Crystal; Case; Functional; Remark; Result
a-InGaZnO4 with interstitial Cl; charge -1, as a chloride ion, with Cl bonded to Ga at 2.47 Å, In at 2.67 Å, Zn at 2.76 Å, In at 2.97 Å; DFT-r2SCAN; a learned potential made the glass; "highest defect-mode frequency in the harmonic, fixed-host approximation 267 cm-1; Bader charge of that Cl -0.70 e"
substitutional fluorine impurity (F_O) in amorphous In-Ga-Zn-O of composition In:Ga:Zn = 3:2:1; +1 charge state, F as fluoride coordinated to one In (2.15 Å) and two Zn (2.20, 2.31 Å); DFT-r2SCAN; a learned potential made the glass; "highest defect-mode frequency in the harmonic, fixed-host approximation 372 cm-1; Bader charge of that F -0.80 e"